* LuO₃Sc (space group P3m1): HSE06 calculated band gap 5.34 eV
* Ag₂O₂Pt (space group R3̄m): PBE density of states within about 0.2 eV of the Fermi energy 0.269 states/eV per atom
* ZrSe₂ (zirconium diselenide), nanosheet: r²SCAN ionisation energy 6.01 eV
* Cu₃O₄Ti (space group P2/m), pressure: 1.5 GPa: PBEsol net spin moment 0.12 μB/atom
* Al₂CoCu (space group P4/mmm), uniaxial strain ε = +2.4% along [110]: LDA volume 11.7 A^3/atom
* ZrO₂ (zirconia) (space group P4₂/nmc), -2% (001) biaxial strain: MACE-MPA-0 (machine-learned potential) E(ε) − E(0) 15.01 meV atom⁻¹, average of the two in-plane principal stresses (tension taken as positive) -10.45 GPa
* WNb (space group Pm-3m), at 16 GPa: PBE volume 16.0 A^3/atom
* CaFe2Si4O12 (space group C2): HSE03 (remark: not the ground state) net spin moment 0.53 μB/atom